Calculated properties

Within DFT-LDA, ordered GeTe0.5S0.5 (Pm, #6) is found to have a maximum zone-centre vibrational frequency of the computational cell of 227.2 cm^-1 and an excess enthalpy over a mechanical mixture of R3m GeTe and R3m GeS of 66.83 meV/atom.
Within DFT (PBE), Al3InP2As2 (Fmm2, #42) is found to have a maximum zone-centre vibrational frequency of the computational cell of 398.6 cm^-1 and an excess enthalpy over a mechanical mixture of P-4m2 In2PAs and P-4m2 Al2PAs of 5.346 meV/atom.
Cd4Se3Te (Pmm2) was studied in Stillinger-Weber (force field), where its maximum zone-centre vibrational frequency of the computational cell equals 252.5 cm^-1.
Within SevenNet-0+D3(BJ) (machine-learned potential), Ca12BiP2Sb3O3 (Fmm2) is found to have a maximum zone-centre vibrational frequency of the computational cell of 384.0 cm^-1 and an excess enthalpy over a mechanical mixture of I4mm Ca4BiSbO and I4mm Ca4PSbO of 0.164 meV/atom.
Within SevenNet-0 (machine-learned potential), Sn3Si2GeO12 (P2, #3) is found to have a maximum zone-centre vibrational frequency of the computational cell of 1051 cm^-1.
P2SeS2 (Cm, #8) was studied in PBE+D3(BJ), where its maximum zone-centre vibrational frequency of the computational cell equals 417.8 cm^-1.
molybdic oxide (P4/nmm, #129) was studied in DFT (PBEsol), where its maximum zone-centre vibrational frequency of the computational cell equals 980.0 cm^-1.
Within PET-OMAD-S (machine-learned potential), zincblende indium(III) arsenide is found to have a maximum zone-centre vibrational frequency of the computational cell of 208.8 cm^-1.
rhombohedral LN (R3c, #161) was studied in DFT (PBEsol), where its maximum zone-centre vibrational frequency of the computational cell equals 876.9 cm^-1.
Within DFT (PBE), ordered PbSe0.5S0.5 (P4/mmm, #123) is found to have a maximum zone-centre vibrational frequency of the computational cell of 94.71 cm^-1.
Cs2Pb2Cl3I2Br (Pmmm) was studied in MACE-MPA-0 (machine-learned potential), where its maximum zone-centre vibrational frequency of the computational cell equals 230.7 cm^-1.
Within MACE-MPA-0 (machine-learned potential), Sr2TiRuO6 (I4/m, #87) is found to have a maximum zone-centre vibrational frequency of the computational cell of 697.1 cm^-1.
Within GFN1-xTB (tight binding), zincblende aluminium arsenide is found to have a maximum zone-centre vibrational frequency of the computational cell of 352.6 cm^-1.
Within DFT (r2SCAN), Li4SO (P4/mmm, #123) is found to have a maximum zone-centre vibrational frequency of the computational cell of 663.1 cm^-1.
HfTa3Se5O3 (Pmm2) was studied in MACE-MPA-0 (machine-learned potential), where its maximum zone-centre vibrational frequency of the computational cell equals 673.8 cm^-1.
Within SevenNet-0 (machine-learned potential), HfSnSi2O8 (Fmm2, #42) is found to have a maximum zone-centre vibrational frequency of the computational cell of 1081 cm^-1.